Calculations on the P–vacancy complex ($\mathrm{P_{C}}$–$\mathrm{Vac_{Si}}$) in 4H-SiC (4H polytype, charge state -3, Si site: 4 C neighbours at 1.88–1.89 Å, C site: 4 Si neighbours at 1.89 Å) with DFT-r2SCAN (remark: such values missed their lab check; the frozen core may make Si's shifts 10 to 20% too large) yield an initial-state E$_B$(defective) − E$_B$(pristine) for Si 2p, averaged over 3 atoms 2.6 Å from the defect center of -1.19 eV, an initial-state E$_B$(defective) − E$_B$(pristine) for Si 2p, averaged over 6 atoms 3.1 Å from the defect center of -1.49 eV and an initial-state E$_B$(defective) − E$_B$(pristine) for Si 2p, averaged over 3 atoms 3.6 Å from the defect center of -1.56 eV. Calculations on the La–H complex ($\mathrm{La_{Hf}}$–$\mathrm{H_{i}}$) in HfSiO$_4$ [I4$_1$/amd] (q = 0) with DFT-r2SCAN (remark: such values missed their lab check; the frozen core may make Si's shifts 10 to 20% too large) yield a Si 2p initial-state CLS (binding-energy scale, perfect-crystal reference) of one atom at a distance of 2.2 Å from the defect centre of 0.40 eV and a Si 2p initial-state CLS (binding-energy scale, perfect-crystal reference) of one atom at a distance of 2.9 Å from the defect centre of -0.09 eV.